Computed values

Within B2GP-PLYP-D3(BJ)//ωB97X-D3(BJ), the gas-phase dissociation Co(SiCl3)(CO)2 → Co(CO)2 + SiCl3 (remark: not checked against measurements; the double hybrid and the other functionals disagree; a ground state's spin is unsure; spin-contaminated) is found to have a ΔE_diss(0 K) of 1.33 eV. the gas-phase dissociation PH(tBu) → P(tBu) + H was studied in r²SCAN-D4//ωB97X-D3(BJ) (remark: not checked against measurements), where its ΔE_diss(0 K) equals 3.19 eV. the gas-phase dissociation SnH2Et2 → SnH2Et + C2H5 was studied in r²SCAN-D4//ωB97X-D3(BJ) (remark: not checked against measurements), where its ΔE_diss(0 K) equals 2.43 eV. cleavage of the Zr(OH)2–F bond in gas-phase ZrF(OH)2 was studied in PBE0-D3(BJ)//ωB97X-D3(BJ) (remark: not checked against measurements; a ground state's spin is unsure), where its ΔE_diss(0 K) equals 6.81 eV. Within PBE0-D3(BJ)//ωB97X-D3(BJ), the gas-phase dissociation GeCl2(C2H4) → GeCl2 + C2H4 (remark: not checked against measurements) is found to have a ΔE_diss(0 K) of 0.32 eV. Within ωB97M-V//ωB97X-D3(BJ), the gas-phase dissociation SOF2 → SOF + F (remark: not checked against measurements) is found to have a ΔE_diss(0 K) of 4.01 eV. Within PBE0-D3(BJ)//ωB97X-D3(BJ), the gas-phase dissociation SiF3(NMe2) → SiF2(NMe2) + F (remark: not checked against measurements) is found to have a ΔE_diss(0 K) of 6.70 eV. Within r²SCAN-D4//ωB97X-D3(BJ), the gas-phase dissociation IrMeF2 → IrMeF + F (remark: not checked against measurements; a ground state's spin is unsure) is found to have a ΔE_diss(0 K) of 4.79 eV. the gas-phase dissociation ZnEt(CF3) → ZnEt + CF3 was studied in r²SCAN-D4//ωB97X-D3(BJ) (remark: not checked against measurements), where its ΔE_diss(0 K) equals 2.92 eV. Within B2GP-PLYP-D3(BJ)//ωB97X-D3(BJ), the gas-phase dissociation SiEtF → SiF + C2H5 (remark: not checked against measurements) is found to have a ΔE_diss(0 K) of 2.94 eV. Within CCSD(T)//ωB97X-D3(BJ), the gas-phase dissociation CF3OCF=CF2 → CF3O + C2F3 (parent molecule: perfluoro(methyl vinyl ether)) (remark: not checked against measurements) is found to have a ΔE_diss(0 K) of 4.80 eV. Within r²SCAN-D4//ωB97X-D3(BJ), the dissociation of gaseous OsH into Os and H atoms (remark: not checked against measurements) is found to have a ΔE_diss(0 K) of 2.77 eV. cleavage of the InCl(NH3)–Cl bond in gas-phase InCl2(NH3) was studied in B2GP-PLYP-D3(BJ)//ωB97X-D3(BJ) (remark: not checked against measurements), where its ΔE_diss(0 K) equals 2.19 eV. the gas-phase dissociation In(OMe)3 → In(OMe)2 + OCH3 was studied in ωB97M-V//ωB97X-D3(BJ) (remark: not checked against measurements), where its ΔE_diss(0 K) equals 2.79 eV. cleavage of the Ta(NH2)–F bond in gas-phase TaF(NH2) was studied in ωB97M-V//ωB97X-D3(BJ) (remark: not checked against measurements; a ground state's spin is unsure), where its ΔE_diss(0 K) equals 6.55 eV. cleavage of the Ge(SiCl3)Cl2–Cl bond in gas-phase Ge(SiCl3)Cl3 was studied in r²SCAN-D4//ωB97X-D3(BJ) (remark: not checked against measurements), where its ΔE_diss(0 K) equals 3.75 eV. Within r²SCAN-D4//ωB97X-D3(BJ), the gas-phase dissociation SnCl2(OtBu) → SnCl(OtBu) + Cl (remark: not checked against measurements) is found to have a ΔE_diss(0 K) of 2.06 eV. Within r²SCAN-D4//ωB97X-D3(BJ), cleavage of the SnClBr–Cl bond in gas-phase SnCl2Br (remark: not checked against measurements) is found to have a ΔE_diss(0 K) of 2.06 eV. Within B2GP-PLYP-D3(BJ)//ωB97X-D3(BJ), the gas-phase dissociation GeMe(OMe)2 → GeMe(OMe) + OCH3 (remark: not checked against measurements) is found to have a ΔE_diss(0 K) of 2.18 eV. Within CCSD(T)//ωB97X-D3(BJ), the gas-phase dissociation SnH2(iPr) → SnH(iPr) + H (remark: not checked against measurements) is found to have a ΔE_diss(0 K) of 2.01 eV. cleavage of the SiH3CH2SiH2–H bond in gas-phase CH2(SiH3)2 (parent molecule: 1,3-disilapropane) was studied in CCSD(T)//ωB97X-D3(BJ) (remark: not checked against measurements), where its ΔE_diss(0 K) equals 3.90 eV. the gas-phase dissociation TaF3 → TaF2 + F was studied in PBE0-D3(BJ)//ωB97X-D3(BJ) (remark: not checked against measurements; a ground state's spin is unsure), where its ΔE_diss(0 K) equals 6.32 eV. Within r²SCAN-D4//ωB97X-D3(BJ), the gas-phase dissociation Rh(C5Me5)(C2H4) → Rh(C2H4) + C5Me5 (remark: not checked against measurements) is found to have a ΔE_diss(0 K) of 3.28 eV. Within PBE0-D3(BJ)//ωB97X-D3(BJ), the gas-phase dissociation dmap → (CH3)2NCH2C(O)CH3 + H (parent molecule: 1-dimethylamino-2-propoxyl radical) (remark: not checked against measurements) is found to have a ΔE_diss(0 K) of 0.76 eV. the gas-phase dissociation Ga(allyl)Me2 → Ga(allyl)Me + CH3 was studied in PBE0-D3(BJ)//ωB97X-D3(BJ) (remark: not checked against measurements), where its ΔE_diss(0 K) equals 3.07 eV. Within CCSD(T)//ωB97X-D3(BJ), the gas-phase dissociation CFCl → CF + Cl (remark: not checked against measurements) is found to have a ΔE_diss(0 K) of 3.37 eV. Within PBE0-D3(BJ)//ωB97X-D3(BJ), the gas-phase dissociation SiF(NH3) → SiF + NH3 (remark: not checked against measurements) is found to have a ΔE_diss(0 K) of 0.87 eV. BH2(SiH3)(g) dissociating to BH2(g) and SiH3(g) was studied in CCSD(T)//ωB97X-D3(BJ) (remark: not checked against measurements), where its ΔE_diss(0 K) equals 3.64 eV. the gas-phase dissociation BCl2(dmp) → BCl2 + dmp (dmp: 3-dimethylaminopropyl) was studied in PBE0-D3(BJ)//ωB97X-D3(BJ) (remark: not checked against measurements), where its ΔE_diss(0 K) equals 5.24 eV. Within PBE0-D3(BJ)//ωB97X-D3(BJ), the gas-phase dissociation AlMe2(NCO) → AlMe2 + NCO (remark: not checked against measurements) is found to have a ΔE_diss(0 K) of 5.32 eV. the gas-phase dissociation SbH2(tBu) → SbH(tBu) + H was studied in ωB97M-V//ωB97X-D3(BJ) (remark: not checked against measurements), where its ΔE_diss(0 K) equals 2.80 eV. the gas-phase dissociation MoH2Cl → MoHCl + H was studied in CCSD(T)//ωB97X-D3(BJ) (remark: not checked against measurements), where its ΔE_diss(0 K) equals 2.45 eV.